Computed values

Task: estimate the HSE result for (NH₄)₂PbBiTe₂F₃ [R3m].
Answer: calculated band gap 1.84 eV

Task: estimate the r²SCAN result for FeBe₂Al₄ [Cmmm].
Answer: mean atomic volume 12.8 A^3/atom

Task: estimate the the Boltzmann equation for a metal (on r2SCAN's electron-phonon coupling, with PBEsol's spin-orbit correction) result for PtAg2H2 [Cmcm] (spin-orbit: if heavy).
Answer: ρph(300 K) from r2SCAN with any SOC correction 5.93 μΩ-cm, e-ph-limited resistivity at room temperature, minimised over current direction 4.03 μΩ-cm, electrical resistivity anisotropy ratio (max/min) 15.88, electron mean free path λ at room temperature (r2SCAN, with any SOC correction) 31.8 nm, τ_Drude (300 K, r2SCAN, SOC-corrected where applicable) 29.0 fs and r2SCAN resistivity of a square wire of width 8 nm at room temperature, including any spin-orbit correction 20.5 μΩ-cm

Q: What does r²SCAN give for Ca₂Bi₂TiTa₂O₁₂ [Pc]?
A: The B0 is 94 GPa.

Task: estimate the HSE result for HgAl₂GeSb₄ [I4̄].
Answer: calculated smallest valence-to-conduction band separation at the same k-point 0.32 eV

Q: What does r²SCAN give for the (105) surface plane of Ba₃Au₄Al₄ [Immm]?
A: The surface energy per unit area is 0.72 J/m2.

Task: estimate the r2SCAN, from the optical spectrum result for Na₂LuS₂ [P3̄m1].
Answer: intraband plasma energy ħω_p 2.47 eV

Q: What does r²SCAN give for Li₃(O₂)₂ [P6̄m2] (remark: the magnetic order is undecided)?
A: The magnetic moment is 0.14 μB/atom.

Q: What does r²SCAN give for Fe₇Ga₅Al₁₉ [R3]?
A: The mean atomic volume is 13.9 A^3/atom.

Q: What does r2SCAN+rVV10 give for KGeNbO₅ [Pna2₁]?
A: The maximum M2 (longitudinal acoustic mode) is 2.61 10⁻¹⁵ s³/kg, the largest Brillouin scattering figure of merit n⁷p²/ρv is 187 10⁻⁹ m² s/kg, the orientation-averaged dn/dp is 6.54 10⁻³ per GPa and the highest photoelastic stress coefficient is 8.54 per TPa.

Q: What does strained cells' levels (r2SCAN, without spin-orbit coupling) give for Te4S [C2] (temperature: 300, bands: hse06, carriers: electrons, doping: 19)?
A: The conduction-band deformation potential is 1.4 eV.

Task: estimate the HSE06, on the structure from r2SCAN result for Sr₂CaHgB₄O₁₀ [P1̄].
Answer: ion-clamped dielectric constant from the HSE06 hybrid functional 2.87

When Zr2InC (P63/mmc) is measured, the bulk modulus is 127 GPa (MAX phase).
Q: What does GGA-PBEsol give for Zr₂InC MAX phase?
A: The B0 is 129 GPa.

Q: What does HSEsol give for CsCuZnTiSe₄ [P2]?
A: The calculated smallest valence-to-conduction band separation at the same k-point is 2.55 eV, the calculated band gap including spin-orbit coupling is 2.51 eV, the mass per unit volume is 4.23 g/cm3 and the energy relative to the most stable decomposition products is 29 meV atom⁻¹.

Task: estimate the HSE result for HgCdSnS₄ [I4̄].
Answer: calculated band gap 2.01 eV

Task: estimate the r2SCAN+rVV10 result for ordered Mg₃As₁.₅P₀.₅ [Ia3̄].
Answer: mean atomic volume 22.9 A^3/atom